Calculated properties

HSEsol run on ordered AlP0.25As0.25Sb0.5 (Cm, monoclinic), (010) face, film 6.2 angstroms in thickness finished: E_vac − E_CBM = 4.9 eV
N12 run on Mg2NbIr (F-43m), (110) surface, 13.5 Å film (remark: doubtful: it includes the strain energy of another functional's geometry) finished: surface energy per unit area = 2.0 J/m2
DFT-LDA run on ordered GaSi0.5Ge0.5O3 (P31m, trigonal) finished: conduction-band effective mass = 0.31 m₀
r2SCAN+rVV10 run on IrPtSn4 (P4/mmm, tetragonal), (101) face, film 14.8 angstroms in thickness finished: density of electronic states g(E) within roughly 0.2 eV on either side of the Fermi level = 0.266 states/eV per atom
PBEsol+DMFT run on MoSe4Sn (Cm, monoclinic) finished: largest persistent d-electron local moment in the paramagnet = 0.160 μ_B, largest instantaneous d-shell moment m_inst = 1.802 μ_B, mass enhancement m*/m = 1.087
DFT (r2SCAN) run on As4Cu2Fe2Sr3 (P-3m1, trigonal) finished: density of electronic states g(E) within roughly 0.4 eV on either side of the Fermi level = 0.365 states/eV per atom, degree of spin polarisation around EF = -23.53 %, largest local magnetic moment (spin contribution) = 3.259 μ_B
DFT-LDA run on titanium monoselenide (TiSe) (Pnma, orthorhombic), (110) face, film 6.0 angstroms in thickness finished: WF = 4.0 eV
DFT (PBEsol) run on NiPdSnZr (F-43m, cubic), (110) face, film 9.1 angstroms in thickness finished: density of electronic states g(E) within roughly 0.2 eV on either side of the Fermi level = 0.716 states/eV per atom